r²SCAN predicts that a Ga atom (bonded to 4 O; 3.89 Å from the defect) at an O vacancy holding two H (charge +2; as one H on metal and a hydroxyl; the missing O was bonded to 2 In and 1 Ga; nearest metals Ga at 1.7 Å, In at 2.0 Å, In at 2.4 Å, Ga at 3.3 Å and Zn at 3.8 Å) in InGaZnO<sub>4</sub> (amorphous, low density, 4.75 g/cm³) (remark: such values missed their lab check; a learned potential made the glass) has a NQCC C_Q for Ga-71 of 24.6 MHz and an electric field gradient asymmetry parameter of 0.68.
HSE gives a substitutional Pt impurity at the Si site (PtSi) in β-silicon nitride in P6<sub>3</sub>/m (charge -3, spin 1/2, about C1 symmetry, nucleus: N with 3 Si at 1.72 to 1.77 Å, 4.77 Å from the atom with the most spin) an isotropic part of the nitrogen-14 hyperfine tensor of 4.88 MHz, a ¹⁴N anisotropic hyperfine constant b (A∥ = a + 2b) of 0.65 MHz, a ¹⁴N nuclear quadrupole coupling constant of -2.37 MHz, an asymmetry parameter η of 0.14, a Voronoi spin population of the atom of 0.013 electrons and a s-orbital spin population in the atom's PAW sphere of 0.002 electrons.
r2SCAN with spin–orbit coupling + Boltzmann transport with a constant relaxation time predicts that Lu<sub>4</sub>B<sub>3</sub>C<sub>4</sub> in P-1 (r2SCAN-relaxed structure, a < b < c) (remark: the same calculation in r2SCAN missed its lab check on Hall coefficients for a constant mean free path; the mean Hall coefficient's sign depends on the scattering that is assumed; so anisotropic that a polycrystal's value can lie far from the mean) has an ordinary ⟨R<sub>H</sub>⟩ (295 K, B → 0, orientation average) of -0.594 ×10⁻¹⁰ m³/C.
RPBE on rescaled rev-vdW-DF2 geometries gives Sn substituting for one Pd atom in the first layer of the Pd(100) surface (remark: the same calculation in rev-vdW-DF2 missed its lab check on pure metals) a substitution energy referenced to solid α-Sn and solid Pd of -2.28 eV and a segregation energy E<sub>seg</sub> with respect to the same type of site at a depth of 3.9 Å (negative if this site is favoured) of -0.14 eV.
r²SCAN gives the impurity-diffusion jump of one tantalum atom into a neighboring ruthenium vacancy in Ru (ruthenium) in P6<sub>3</sub>/mmc (jump vector (0.33, 0.67, 0.5) in fractional coordinates, jump length 2.64 Å) (remark: not checked against measurements) a saddle-point energy relative to the initial state of 1.20 eV.
ωB97M-V/SMD//B3LYP-D4 with no outer waters predicts that the aqueous species Cu(C<sub>2</sub>H<sub>7</sub>NO)(H<sub>2</sub>O)<sub>4</sub>²⁺ (octahedral, doublet, ligand bound by 1 alcohol OH and 1 amine N, protonated at coordinated alcohol O; ligand, in any protonation state: ethanolamine) has a Wiberg bond order of the Cu–N(amine) bond of 0.30, a Wiberg bond order from Cu to the ligand's alcohol OH of 0.15, a Cu–O<sub>w</sub> Wiberg bond index (min) of 0.07 and a largest Cu–water Wiberg bond order of 0.17.
LC-ωPBE-D3(BJ)/SMD//B3LYP-D4 with no outer waters and a literature proton hydration energy predicts that the aqueous equilibrium [Zr(OH)2(H2O)6]²⁺ + NO3⁻ + H⁺ ⇌ [Zr(NO3)(OH)(H2O)5]²⁺ + 2 H2O (ligand, in any protonation state: nitrate) (remark: not checked against measurements, and ωB97M-V/SMD's mean absolute error on binding constants is 8.1 log units) has a log K at 25 °C of 4.6.
r2SCAN+rVV10 gives Ti 4-mer on monolayer hexagonal BN (lowest-energy geometry found, no chemical reaction with the support) (remark: this method missed its lab check) an average adatom–adatom binding energy per atom of the cluster, isolated-adatom reference (positive = attractive) of 1.56 eV, an adatom detachment energy (one atom, final state an isolated adatom) of 2.18 eV, a ΔE per atom relative to bulk metal of 2.49 eV, an E<sub>b</sub> = (E<sub>slab</sub> + n E<sub>atom</sub> − E<sub>cluster</sub>/slab)/n of 2.39 eV and a reaction energy for dissociation into adsorbed fragments of 2 and 2 atoms of 3.83 eV.
binary-encounter-Bethe (BEB) theory on Hartree-Fock orbitals with an ωB97M-V threshold gives gaseous Co(CO)(NO)(SMe2) (name: carbonyl(dimethyl sulfide)(nitrosyl)cobalt) (remark: not checked against measurements; its ionization threshold is unsure; Hartree-Fock's electronic state may differ from DFT's; spin-contaminated) a total electron ionization cross section at 8 eV of 0.145 Å², a total electron ionization cross section at 10 eV of 0.386 Å², a total electron ionization cross section at 12 eV of 0.794 Å², a total electron ionization cross section at 15 eV of 1.74 Å², a total electron ionization cross section at 20 eV of 4.37 Å² and a total electron ionization cross section at 30 eV of 9.33 Å².
HSE06-D3//r2SCAN+rVV10 gives H<sub>2</sub>/AlN(10-10), clean surface (undissociated, 1.08 molecules/nm²) (remark: not checked against measurements; at best metastable, as a reacted form is lower in r2SCAN+rVV10) an E<sub>ads</sub> (negative for stable adsorption) of -0.32 eV.
r2SCAN-D4//PBE0-D3(BJ) predicts that the gas-phase reaction CoI2 → Co + I2 (remark: not checked against measurements; spin-orbit coupling is treated only roughly) has a reaction enthalpy Δ<sub>r</sub>H at T = 298 K of 425.1 kJ/mol.
r2SCAN+rVV10 predicts that tetragonal HfO<sub>2</sub> (P42/nmc) whose cation sites are 6.25% La and 3.12% Ce and whose O sites are 1.56% vacant for charge compensation (zero stress, one Hf<sub>29</sub>La<sub>2</sub>CeO<sub>63</sub> special quasirandom structure (SQS)) (remark: the tetragonal cell is distorted, and is tetragonal only on average) has a ρ of 10.124 g/cm3 and an effective polar phonon frequency ω<sub>eff</sub> of 252 cm-1.
ωB97M-V//ωB97X-D3(BJ) gives electron-impact dissociative attachment of MnI(CO)₃ gas forming Mn(CO)₃ and I⁻ (remark: not checked against measurements; the double hybrid and the other functionals disagree; a ground state's spin is unsure) a reaction threshold energy from thermochemistry at 0 K of -0.08 eV.
PBEsol ΔSCF on r2SCAN+rVV10 geometries predicts that a C atom (bonded to 3 H and C; 3.7 Å above the adsorbate-free surface's top heavy atom) of intact adsorbed iPrOH on clean (110) surface of NiAl (adsorbate coverage of 1.08 per nm²) (remark: not checked against measurements; the hole is probably overscreened in this small cell) has a core-level C 1s binding-energy shift (relative to C bonded to 3 H and C in gaseous iPrOH, after adding the adsorbate-free surface's work function) of -0.51 eV.
PBEsol + defect scattering theory predicts that a Ti interstitial defect (Ti<sub>i</sub>) in NiSi<sub>2</sub> (nickel disilicide) in Fm-3m (remark: not checked against measurements; the real crystal may never be dilute in its defects) has a residual resistivity per atomic percent in the dilute limit of 11.7 μΩ cm per at.%.
r²SCAN gives wz-GaN with a cation-site Sc concentration of 16.7% (ε = +1% (biaxial), (0001) film, Ga<sub>40</sub>Sc<sub>8</sub>N<sub>48</sub> SQS supercell, collective wurtzite-to-wurtzite inversion via the layered-hexagonal geometry) a c-axis spontaneous polarization, half the polarization change on switching of 121.5 μC cm⁻².
LAK on r2SCAN geometries gives a Ga atom (neighbours O at 1.86, 1.86 and 1.89 Å; nearest metal Ga at 3.08 Å; 1.73 Å from the defect) with the most spin in its sphere at an O vacancy (charge +1; the missing O was bonded to 1 In, 1 Ga and 1 Zn; nearest metals Ga at 1.7 Å, Zn at 2.0 Å, In at 2.5 Å, Ga at 3.1 Å and In at 3.5 Å) in amorphous phase of In-Ga-Zn-O with 1:3:2 cation stoichiometry (remark: a learned potential made the glass; this form is never the stable one in HSE06) a s-orbital spin population in the atom's PAW sphere of 0.079 electrons, a n<sub>p</sub>↑ − n<sub>p</sub>↓ within the atomic PAW sphere of 0.085 electrons and a d-orbital spin population in the atom's PAW sphere of 0.012 electrons.
DLPNO-CCSD(T)/CBS//B3LYP-D4 plus ωB97M-V/SMD solvation predicts that Ge-H cleavage by OH⁻(aq) in Ge(OH)<sub>3</sub>-H (1 M etchant, 3 more waters treated explicitly, associative channel) (remark: this method missed its lab check; the change with temperature is unreliable; ωB97M-V's barriers for Ge and SiGe are far above those from measured etch rates) has a log10 of the Eyring rate constant per bond (s⁻¹) at 80 °C and 1 M etchant of -4.0.
ωB97X-D3(BJ) predicts that gaseous InMe(acac)⁺ (singlet, cation of: (acetylacetonato)(methyl)indium) has a net atomic charge of indium in the Hirshfeld scheme of 0.90 e, a q<sub>Hirshfeld</sub>(CH₃) of 0.04 e and a Hirshfeld partial charge on the acetylacetonate (acac) group of 0.07 e.
CCSD(T)//PBE0-D3(BJ) predicts that the gas-phase reaction ZrCl2(NH2)2 → ZrCl2(NH2) + NH2 (remark: not checked against measurements) has a bond strength as the dissociation enthalpy at T = 298 K of 411.0 kJ/mol.
HSE06 (partly with r2SCAN force constants) + T-matrix and Boltzmann transport predicts that a substitutional Ga impurity at the C site (GaC) in 4H-silicon carbide (4H phase, 1×10²⁰ defects/cm³ on C h sites, +1 charge state, spin moment 2 μ<sub>B</sub> each, excluding scattering by free carriers) (remark: the same calculation in r2SCAN missed its lab check on dopants that give free carriers; leaves out scattering by the defect's spin or reorientation; from a small supercell, whose images affect the defect strongly) has a mean inverse phonon lifetime at 2 THz from the defect mass difference alone of 0.34 ns⁻¹, a mean inverse phonon lifetime at 3 THz from the defect mass difference alone of 2.1 ns⁻¹, a mean inverse phonon lifetime at 4 THz from the defect mass difference alone of 9.7 ns⁻¹, a mean inverse phonon lifetime at 6 THz from the defect mass difference alone of 150 ns⁻¹, a mean inverse phonon lifetime at 8 THz from the defect mass difference alone of 120 ns⁻¹ and a mean inverse phonon lifetime at 12 THz from the defect mass difference alone of 59 ns⁻¹.
GGA-PBEsol gives a 6-atom Cu cluster on bare bixbyite In2O3(111) (lowest-energy geometry found, no chemical reaction with the support) (remark: the same calculation in r2SCAN+rVV10 missed its lab check) an average adatom–adatom binding energy per atom of the cluster, isolated-adatom reference (positive = attractive) of 0.08 eV, an adatom detachment energy (one atom, final state an isolated adatom) of 0.46 eV, a ΔE per atom relative to bulk metal of 0.97 eV, an E<sub>b</sub> = (E<sub>slab</sub> + n E<sub>atom</sub> − E<sub>cluster</sub>/slab)/n of 3.11 eV and a reaction energy for dissociation into adsorbed fragments of 3 and 3 atoms of 0.81 eV.
PBEsol ΔSCF on r2SCAN+rVV10 geometries predicts that an O atom (bonded to C and Co; one of 6 alike) of gaseous tris(acetylacetonato)cobalt (Co(acac)3) (single molecule in vacuum) has an O 1s binding energy (referenced to the vacuum level, calibrated to one measured line) of 536.76 eV and an E<sub>B</sub>(O 1s) − E<sub>B</sub>(O 1s of O bonded to 2 H in gas-phase H<sub>2</sub>O) of -3.14 eV.
r2SCAN-D4//ωB97X-D3(BJ) gives the dissociation of TiFCl<sub>2</sub> into TiCl<sub>2</sub> and F in the gas phase (remark: not checked against measurements) a BDE(0 K) of 6.26 eV.
r2SCAN + Boltzmann transport with a constant relaxation time gives HfAs<sub>2</sub> (hafnium diarsenide) in Pnma (r²SCAN meta-GGA geometry, axes labelled c, a, b from longest to shortest) (remark: this method missed its lab check on Hall coefficients for a constant mean free path; a component's sign depends on the scattering that is assumed; so anisotropic that a polycrystal's value can lie far from the mean) an initial slope dρ_H/dB of the ordinary Hall resistivity for B ∥ a at 295 K (negative if electron-like) of 87.7 ×10⁻¹⁰ m³/C, an ordinary Hall coefficient R<sub>0</sub> at 295 K in a weak field parallel to b (negative for electron-like carriers) of -6.26 ×10⁻¹⁰ m³/C, a weak-field ordinary Hall constant at 295 K for a c-axis field (positive if hole-like) of 34.5 ×10⁻¹⁰ m³/C and an ordinary ⟨R<sub>H</sub>⟩ (295 K, B → 0, orientation average) of 38.7 ×10⁻¹⁰ m³/C.
r2SCAN with spin–orbit coupling predicts that TiAl3-type TaPd<sub>3</sub> (remark: not checked against measurements) has a S<sub>F</sub>, summed over both spins of 20.0 Å⁻², a ⟨v<sub>F</sub>⟩ of 6.23 ×10⁵ m/s and a DOS at E<sub>F</sub> of 0.330 states/(eV atom).
r²SCAN predicts that an In atom (bonded to 5 O; 3.67 Å from the defect) at an O vacancy (charge 0; the missing O was bonded to 2 In and 1 Zn; nearest metals In at 1.3 Å, In at 2.2 Å, Zn at 2.8 Å, Ga at 3.2 Å and In at 3.5 Å) in amorphous phase of In-Ga-Zn-O with 3:1:1 cation stoichiometry (remark: not checked against measurements; a learned potential made the glass; includes a lasting rearrangement of the glass; with the core hole its sign may differ) has an initial-state In 1s core-level shift (CLS) from the mean In binding energy in the defect-free film of 0.39 eV and an initial-state In 1s core-level binding energy shift relative to the same atom in the defect-free structure of 0.11 eV.
HISS gives near-interface oxygen vacancy in a-SiO<sub>2</sub>/a-InGaZnO<sub>4</sub>, structural model 2 (3.4 Å into the amorphous InGaZnO4 from interface 2, total charge +2, reaction: H in the O vacancy + H on a nearby anion → the vacancy + H2) (remark: one path at one site in one model; the end is hardly a minimum; the products have a lower arrangement; not checked against measurements) a reaction energy of 1.82 eV.
r2SCAN+rVV10 predicts that NMe3 adsorbed on bare CoSi2(111), ending in a Si-Co-Si trilayer (undissociated, 0.91 molecules/nm²) has a surface deformation energy of 0.07 eV, an adsorbate deformation energy of 0.10 eV, an interaction energy between the distorted adsorbate and distorted surface of -1.62 eV and a nonlocal correlation contribution to the adsorption energy (dispersion) of -0.41 eV.
HSE gives N on O's site next to interstitial H in monoclinic HfO2 in P21/c (on the O site with 3 Hf neighbours at a mean 2.08 Å, net spin 1 μB at charge +3 and 0 μB at charge +2, in a metastable form at charge +3) (remark: it has rearranged away from the named sites; one charge is never the lowest (negative U); the pair isn't bound at some charges; from an extrapolated curve; such values missed their lab check) a ΔE<sub>rel</sub> at q = +3, initial geometry q = +2 of 1.22 eV and a Huang–Rhys factor S for relaxation in charge state +3 from the geometry of charge state +2 of 29.
harmonic transition-state theory on optB88-vdW//rev-vdW-DF2 gives the reaction Ti(N(CH3)2)3(Cp)* → Ti(cyclo[CCHCHCHCH])(N(CH3)2)3* + H* on N/Ti-terminated TiN(100) (remark: the same calculation in rev-vdW-DF2 missed its lab check on barriers) a log10 of the rate constant of the forward reaction in s⁻¹ at 200 °C of 4.3, a log10 of the rate constant of the forward reaction in s⁻¹ at 300 °C of 5.5, a log10 of the rate constant of the forward reaction in s⁻¹ at 400 °C of 6.3, a common logarithm of the rate constant of the back reaction in s⁻¹ per site, at 300 °C and unit coverages of -1.7 and a log10 of the reactive sticking coefficient at 300 °C of -4.3.
RPBE//rev-vdW-DF2 predicts that CH<sub>3</sub>CCH* → CH<sub>3</sub>CC* + H* on Cu(111) has an activation energy (E<sub>a</sub>) relative to the adsorbed reactant state of 1.38 eV and a transition-state energy referenced to the vapor-phase reactant of 0.92 eV.